Calculated properties

At the r2SCAN meta-GGA level, Ir2Sr2Ge (#71) shows a density of 9.30 g/cc, a decomposition energy ΔEd (compound minus competing phases) of 87 meV per atom, a cohesive energy of 4.82 eV per atom and a DOS at EF of 0.63 per eV per atom.

At the r2SCAN+rVV10 level, ZnHg2Se2S (#36) shows a density of 7.16 g/cc, a decomposition energy ΔEd (compound minus competing phases) of 57 meV per atom and a cohesive energy of 2.38 eV per atom.

At the r2SCAN meta-GGA level, Ti3GeO8 (P-43m) shows a density of 5.13 g/cc, a decomposition energy ΔEd (compound minus competing phases) of 139 meV per atom and a cohesive energy of 6.20 eV per atom.

According to r2SCAN meta-GGA, MoHfN2 (#62) has a density of 11.59 g/cc, a decomposition energy ΔEd (compound minus competing phases) of 17 meV per atom, a cohesive energy of 6.65 eV per atom and a DOS at EF of 0.25 per eV per atom.

At the r2SCAN meta-GGA level, VAlO3 (#148) shows a density of 4.51 g/cc, a decomposition energy ΔEd (compound minus competing phases) of 33 meV per atom and a cohesive energy of 6.31 eV per atom.

According to optB86b-vdW, Ti3Mn (Fm-3m) has a density of 5.55 g/cc, a decomposition energy ΔEd (compound minus competing phases) of 155 meV per atom and a DOS at EF of 1.55 per eV per atom.

At the r2SCAN meta-GGA level, Ga2Fe6B (#123) shows a density of 7.63 g/cc, a decomposition energy ΔEd (compound minus competing phases) of 146 meV per atom, a cohesive energy of 4.45 eV per atom and a DOS at EF of 0.61 per eV per atom.

At the r2SCAN+U level, RbYMnWO6 (P21) shows a density of 5.97 g/cc and a decomposition energy ΔEd (compound minus competing phases) of 27 meV per atom.

At the r2SCAN meta-GGA level, Al2Re (#70) shows a density of 9.27 g/cc, a decomposition energy ΔEd (compound minus competing phases) of 58 meV per atom, a cohesive energy of 5.18 eV per atom and a DOS at EF of 0.68 per eV per atom.

At the r2SCAN+rVV10 level, NbI2Br2 (#71) shows a density of 5.14 g/cc, a decomposition energy ΔEd (compound minus competing phases) of -18 meV per atom and a cohesive energy of 3.33 eV per atom.

According to r2SCAN meta-GGA, Al8Sr3 (#71) has a density of 2.90 g/cc, a decomposition energy ΔEd (compound minus competing phases) of 19 meV per atom, a cohesive energy of 3.36 eV per atom and a DOS at EF of 0.41 per eV per atom.

At the r2SCAN meta-GGA level, Zn3Rb2O4 (#15) shows a density of 5.15 g/cc, a decomposition energy ΔEd (compound minus competing phases) of -28 meV per atom and a cohesive energy of 3.48 eV per atom.